When an O atom (neighbours Ga at 1.82 Å (which has 4 O), In at 2.07 Å (5 O), In at 2.17 Å (5 O)) in amorphous phase of In-Ga-Zn-O with 2:1:1 cation stoichiometry (defect-free, quenched sample 5) is calculated with LAK ΔSCF on r²SCAN geometries (remark: not checked against measurements; a learned potential made the glass), the O 1s BE shift vs. mean O BE of the defect-free film is 0.10 eV.
We ran PBE0-D3(BJ)//ωB97X-D3(BJ) on the gas-phase dissociative electron attachment e⁻ + Ta(NtBu)(NEt2) → Ta(NtBu) + NEt2⁻ (remark: not checked against measurements) and found that its thermodynamic threshold (T = 0 K) is 3.11 eV.
When CCHCHC(C)C on Ir(211) is calculated with rev-vdW-DF2 (remark: this method missed its lab check), the formation energy w.r.t. CH4(g) + H2(g) is 6.43 eV.
We ran LAK on Mo3S3Br in R-3 (r2SCAN structure) and found that its ballistic conductance per unit area across the (0001) plane is 0.186 ×10¹⁵ S/m², its ballistic conductance per unit area across the (10-10) plane is 0.202 ×10¹⁵ S/m², its ballistic conductance per unit area across the (11-20) plane is 0.205 ×10¹⁵ S/m² and its ballistic conductance per unit area across the (10-11) plane is 0.200 ×10¹⁵ S/m².